| crystal | case | theory | remark | atom-projected weight of Mo at the conduction band edge EC [%] | spin splitting at the bottom of the conduction band (E_minority − E_majority) [eV] |
|---|---|---|---|---|---|
| Zn2SnO4 (P4122) with Mo on 6.25% of the Zn sites (1.5×10²¹ cm⁻³) | periodic array of neutral dopants, site beside 6 O, at the undoped r2SCAN lattice, no spin-orbit coupling | DFT-r2SCAN | not checked against measurements | 4.8 | 0.008 |